Computed values

Compound  Space group  Method  Photon energy at which transitions between bands give an ε2 of 1 for the best-conducting or the mean polarisation [eV]  Energy of the lowest plasmon for the best-conducting or the mean polarisation [eV]
Ga$_{11}$SiO$_{18}$  Cm, #8  r2SCAN, for the best-conducting or the mean polarisation  5.96  1.40
ZnB4N4  P-3m1, No. 164  r2SCAN+rVV10, for the best-conducting or the mean polarisation  2.40  1.49
AlTiN$_{2}$  R$\bar{3}$m, #166  r2SCAN+rVV10, for the best-conducting or the mean polarisation  0.42  2.15
BiScGaO4  R-3m  r2SCAN, for the best-conducting or the mean polarisation  1.99  1.70